First-principles data

Task: estimate the vdW-DF3-opt1 result for the Cu3In2 (0001) surface [P-3m1, trigonal] (21.5 Å thick film).
Answer: vacuum work function 4.26 eV

Q: What does mBEEF give for a (110) film of La2AuCu (about 8 Å thick (on the ordered crystal's own axes), with Hg for the outermost Au)?
A: The vacuum work function is 3.07 eV.

Q: What does r2SCAN+D3(BJ) give for a freestanding sheet of HfVS2Se2 [Pm, monoclinic] (1 monolayer) (remark: doubtful)?
A: The vacuum work function is 5.97 eV.

Task: estimate the HSE06 result for the Au8Ga2Sb (110) surface [C2/m, monoclinic] (3.7 Å thick film).
Answer: vacuum work function 4.77 eV

Q: What does r²SCAN give for the PdTeSe (010) surface [P2_1/m, monoclinic] (5.9 Å thick film)?
A: The vacuum work function is 5.19 eV.

Q: What does GGA-PBEsol give for a (001) slab of SrNi4P2 (thickness ≈ 9 Å, indices referred to the ordered cell, Zr substituted for the outermost Sr)?
A: The vacuum work function is 4.59 eV.

Task: estimate the rev-vdW-DF2 result for the (010) surface of Ti4W [P21/m] (9.1 Å film).
Answer: vacuum work function 4.47 eV

Q: What does vdW-DF2 give for the (100) surface of BaMg2AgGa [I4mm] (4.7 Å film)?
A: The vacuum work function is 3.07 eV.